Computed values

Formula & Space group & System & Method & Remark & Result \\
\hline
YTi2Rh2 & I4/mmm & neutral Rh vacancy, 25-atom cell & r²SCAN & - & average DOS within approximately ±0.4 eV of the Fermi level 0.997 states/eV per atom \\
tetragonal RuGeSi(100) surface & P4/nmm & film thickness 10.2 Å & r²SCAN & - & average DOS within approximately ±0.2 eV of the Fermi level 0.330 states/eV per atom \\
tetragonal Cs8K2Cu2O4TeS & I4/mmm & - & GGA-PBEsol & - & electron band mass 0.45 m0 \\
tetragonal YC2 & I4/mmm & lanthanum atom occupying an yttrium lattice site, 1 out of 8 & r²SCAN & - & average DOS within approximately ±0.4 eV of the Fermi level 0.261 states/eV per atom \\
tetragonal GeS2 & P42/nmc & tungsten atom occupying a germanium lattice site, 1 out of 8 & vdW-DF-cx & - & substitution energy E_sub 0.24 eV \\
In2Al2PSb3 & P1 & Ge substituting for Sb (site 2 of 3), 1 in 12 & AM05 & - & theoretical E_gap (HOMO-LUMO) 0.000 eV \\
orthorhombic ZrTa2MoS8 & Pmm2 & - & SCAN+rVV10 & doubtful: a missing or small moment may come from starting with too little spin, or none & net magnetic moment μ 0.00 μ_B/atom \\
monoclinic Ga4Al2P3As3 & Pm & - & HLE17 & - & theoretical width of the largest electronic gap close to E_F 1.528 eV; theoretical E_gap (HOMO-LUMO) 1.528 eV \\
monoclinic Pb6Sn2Se7Te & Pm & neutral native tin interstitial, vs. pure elements, 32 atoms/cell & GGA-PBEsol & - & defect formation enthalpy ΔH_f 2.12 eV \\
orthorhombic Hf2N & Pnnm & - & BEEF-vdW & - & average DOS within approximately ±0.4 eV of the Fermi level 0.474 states/eV per atom \\
tetragonal Nb5W4(100) surface & I4/mmm & film thickness 9.7 Å & SevenNet-l3i5 (machine-learned potential) & - & surface energy σ 4.04 J/m² \\
L12 AuCu3 & Pm-3m & Y substituting for Au, 1 in 8 & r2SCAN+SOC & doubtful: it includes the strain energy of another functional's geometry & substitution energy E_sub 0.45 eV \\
monoclinic CoCu3Au4In4 & P2/m & - & r²SCAN & - & average DOS within approximately ±0.4 eV of the Fermi level 0.374 states/eV per atom; E_mix (ref. CuAuIn and CoAuIn, both Imma) 7.480 meV atom⁻¹ \\
tetragonal PdCu2(001) surface & I4/mmm & film thickness 8.9 Å & DFT-LDA & - & theoretical energy band gap 0.00 eV \\
tetragonal Ca5Mg4Y(101) surface & P4/mmm & film thickness 15.2 Å & r²SCAN & - & surface energy σ 0.72 J/m² \\
orthorhombic NaCdVO4 & Cmcm & phosphorus atom occupying an oxygen lattice site (2-fold site), 1 out of 16 & GGA-PBEsol & - & net spin magnetization integrated over the cell 1 Bohr magnetons \\
monoclinic CdSbO2F & P21/m & freestanding sheet, 1-layer & HSE06+D3 & - & energy of cleavage 0.94 J/m² \\
tetragonal SrCaTi2O6 & I-42m & - & GGA-PBEsol & doubtful: the cell and its end members may not have kept one structure & E_mix (ref. CaTiO3 and SrTiO3, both I4/mcm) 6.340 meV atom⁻¹ \\
monoclinic Y3BiTe2 & C2/m & - & PET-OMAD-S (machine-learned potential) & - & shear modulus (VRH average) 26.68 GPa; Young's modulus (Voigt–Reuss–Hill average) 69.90 GPa; ν (Hill average) 0.310; polycrystalline P-wave velocity 3.705 km s⁻¹; polycrystalline transverse sound velocity 1.944 km s⁻¹; elastic Debye temperature θ_D 211.5 K \\
monoclinic Ta2Se3(110) surface & P21/m & film thickness 5.9 Å & r²SCAN & - & ⟨d_NN⟩ 2.558 Å; separation of the film's two opposite outermost atomic planes 5.159 Å; minimum interatomic distance 2.481 Å \\
Ni5Ge & Cmme & (110) surface, 4.0 Å film & GGA-PBEsol & - & work function Φ 5.06 eV \\
CuAsSe2 & - & (100)-oriented slab, film thickness ~8 Å, plane indexed on the ordered lattice, Bi replacing the outermost As atoms & HSE & - & theoretical minimum direct energy gap 1.149 eV \\
rhombohedral YSiO(11-20) surface & R-3m & film thickness 5.6 Å & HSE & - & theoretical minimum direct energy gap 0.418 eV \\
Ag2CdSnS2Se2 & P1 & - & PET-MAD-S 1.6 (machine-learned potential) & - & volume 26.2 Å3/atom \\
trigonal Ba3ScZr2O9 & P-3m1 & calcium atom occupying a barium lattice site (site 2 of 2), 1 out of 6 & HSE & - & substitution energy E_sub 0.67 eV \\
CsPbTlCl6 & P312 & - & PET-OMAD-S (machine-learned potential) & - & shear modulus (VRH average) 2.81 GPa; Young's modulus (Voigt–Reuss–Hill average) 7.76 GPa; elastic tensor component C11 20.91 GPa; elastic tensor component C12 15.28 GPa; elastic tensor component C13 8.81 GPa; elastic tensor component C33 8.86 GPa \\
monoclinic Zr5NbC6(010) surface & C2/m & film thickness 9.8 Å & HSE & - & work function Φ 2.84 eV \\
rhombohedral V2HfTa2C5 & R3m & silicon atom occupying a carbon lattice site (next to 3 Hf and 3 Ta), 1 out of 20 & HSE & - & substitution energy E_sub 4.47 eV \\
rhombohedral CsZn2BO3Cl2 & R32 & nitrogen atom occupying an oxygen lattice site, 1 out of 12 & GGA-PBEsol & - & substitution energy E_sub 4.59 eV \\
LaAu2ZnAl & F222 & - & GGA-PBEsol & - & volume 20.5 Å3/atom \\
orthorhombic Hf2ZrIrN & Cmcm & ruthenium atom occupying an iridium lattice site, 1 out of 6 & r²SCAN & - & substitution energy E_sub 0.96 eV \\
tetragonal AgCu2PS4 & I-42m & - & r²SCAN & - & lattice parameter a 5.505 Å; cell parameter along the c axis 9.726 Å \\